First-principles data

At the PBE0-D3(BJ)//ωB97X-D3(BJ) level, the gas-phase dissociative electron attachment e⁻ + CrO2Cl → CrOCl + O⁻ (remark: not checked against measurements) shows a thermochemical threshold energy at 0 K of 2.84 eV.
According to ωB97M-V/SMD//B3LYP-D4, the first TS in the aqueous-phase, HF-promoted hydrolysis of the Si-O bond of SiO2 modeled as the cluster Si(OSiH3)2(OH)-OSiH3 (3 further explicit waters, etchant at 1 mol/L, associative path; at this point: Si-O forms) has a Si-O Wiberg bond order (bond to the leaving group) of 0.71, an intrinsic atomic orbital charge on the central Si of 1.90 e, an intrinsic atomic orbital charge on the leaving O of -1.01 e and a Si-O Wiberg bond order (forming bond) of 0.20.